DFT results

| compound | system | method | remark | electron affinity [eV] |
|---|---|---|---|---|
| WMoSe4 | sheet, on the lattice of WMoS4 | PBE | - | 3.7 |
| ZrSSe | two-dimensional crystal | vdW-DF-C09 | doubtful | 5.2 |
| WSSe | sheet | r2SCAN | doubtful | 3.5 |
| HfZrS4 | sheet, -1.5% biaxial strain in its plane | PW91 | - | 5.3 |
| GaSe | sheet | PBE | - | 4.0 |
| MoSSe | sheet, +0.5% biaxial strain in its plane | PBE | doubtful | 4.6 |
| BiSbS3 | two-dimensional crystal, +0.8% biaxial strain in its plane | PBEsol | - | 5.2 |
| ordered InSe0.5S0.5 | two-dimensional crystal | MS2 | doubtful | 4.3 |
| GeSe | two-dimensional crystal, +1.5% biaxial strain in its plane | RPBE | doubtful: it relaxed to a cell whose proportions differ from the given one's by over 8% | 3.4 |
| BiSbSTe2 | two-dimensional crystal, +0.5% biaxial strain in its plane | revPBE | - | 4.4 |
| SnO2 | two-dimensional crystal | PBE | - | 5.6 |
| Hf2PtS5Se | two-dimensional crystal | HSE06@PBE | doubtful | 4.6 |